Computed values

N<sub>2</sub>* → 2 N* on F-precovered Ir(211) (11.0 F/nm²), 1.09 nm² cell / harmonic transition-state theory on optB88-vdW//rev-vdW-DF2 (remark: the same calculation in rev-vdW-DF2 missed its lab check on clean surfaces' barriers; the barrier may be too high, as the path starts above the reactants' lowest state; the layer rearranges into a higher form than its reference, and a lower one may exist) / log10 of the reactive uptake coefficient at 300 °C, excluding site blocking by the layer: -22.9
silicon nitride (P6<sub>3</sub>/m), β-Si3N4-type structure, in uniaxial strain normal to (11-20), lateral lattice held / r2SCAN meta-GGA / true stress at 18% elongation: 56.9 GPa / true stress at 20% elongation: 58.1 GPa / true stress at 21% elongation: 58.0 GPa / true stress at 21.8% elongation: 57.2 GPa / true stress at 22.5% elongation: 55.7 GPa / true stress at 24% elongation: 48.4 GPa